Simulation summary

compound  space group  lab value  functional  result
Be4P2Se  I-4m2  -  r²SCANh  computed minimum direct band gap 2.31 eV; ρ 2.95 g/cm³
K2Ge3O7  C2/c  -  HSE06 hybrid DFT  computed minimum direct band gap 4.44 eV
SrAlSiH  P3m1  -  HSE06 hybrid DFT  computed minimum direct band gap 1.73 eV; ρ 3.14 g/cm³; decomposition energy (negative if stable) -55 meV/atom
zirconium tin fluoride (ZrSn2F8)  C2/m  -  r²SCAN+rVV10  computed minimum direct band gap 4.38 eV
thallium zirconium chloride (Tl2ZrCl6)  P21/c  -  HSE06 hybrid DFT  computed minimum direct band gap 4.34 eV; computed SOC-corrected band gap 4.32 eV
CaBe2As2  P-3m1  -  HSE06+D3  computed minimum direct band gap 2.03 eV; ρ 4.14 g/cm³; decomposition energy (negative if stable) -107 meV/atom
TlSbSe2  P1  TlSbSe2 (monoclinic, P21): band gap = 0.82 eV (single crystal)  HSE06 hybrid DFT  computed minimum direct band gap 1.45 eV
LiSnTeI  Pmm2  -  r²SCAN+rVV10  computed minimum direct band gap 0.48 eV
CsIn(OH)4  C2  -  HSE06 hybrid DFT  computed minimum direct band gap 5.35 eV
Tl3CS3Cl  R3m  -  HSE06 hybrid DFT  computed minimum direct band gap 1.47 eV
Si5H4  Imm2  -  HSE06 hybrid DFT  computed minimum direct band gap 2.61 eV
lead telluride (PbTe)  R-3m  PbTe (rocksalt, Fm-3m): smallest direct gap = 0.32 eV (300 K, direct)  HSE06 hybrid DFT  computed minimum direct band gap 0.87 eV